First-principles data

Calculations on a Sr-on-Na substitution in antifluorite sodium selenide (1 of 32 replaced) with PBE (remark: doubtful: the moment doesn't fit the electron count, so bands are partly filled on this k-mesh) yield a M_tot per cell of 0.742 μ_B and a largest atomic spin magnetic moment of 0.008 μ_B.

With HSE03, we obtain for a neutral Cu vacancy (site 2 of 4) in AuCu₂I₃ (space group #156) (simulation box of 36 atoms) (remark: doubtful) a M_tot per cell of 0.000 μ_B and a largest atomic spin magnetic moment of 0.000 μ_B.

Calculations on a Ge-on-As substitution in indium arsenide (25% Ge doping) with HSE03 (remark: doubtful) yield a M_tot per cell of 0.261 μ_B and a largest atomic spin magnetic moment of 0.074 μ_B.

With r2SCAN, we obtain for an Al-on-Ge substitution in LiGe₂N₃ (space group #36) (1 of 12 replaced) a M_tot per cell of 1 μ_B and a largest atomic spin magnetic moment of 0.539 μ_B.

Calculations on a Sb-on-Mn substitution (site 2 of 2) in Ca₂Mn₃O₈ (space group #12) (1 of 6 replaced) with AM05 yield a M_tot per cell of 14 μ_B and a largest atomic spin magnetic moment of 2.678 μ_B.

Calculations on a neutral Al vacancy in a sheet of Al₂BN₃ (simulation box of 24 atoms) with PBEsol yield a M_tot per cell of 3 μ_B and a largest atomic spin magnetic moment of 0.414 μ_B.

With PBEsol, we obtain for a Sb-on-Si substitution in SiGe₃C₄ (space group #215) (1 of 4 replaced) (remark: doubtful: the moment doesn't fit the electron count, so bands are partly filled on this k-mesh) a M_tot per cell of 0.546 μ_B and a largest atomic spin magnetic moment of 0.014 μ_B.

With PBEsol, we obtain for a neutral Te-on-Sb antisite (next to 6 Te) in a sheet of Bi₂Sb₂SeTe₅ (simulation box of 20 atoms) (remark: doubtful) a M_tot per cell of 0.333 μ_B and a largest atomic spin magnetic moment of 0.067 μ_B.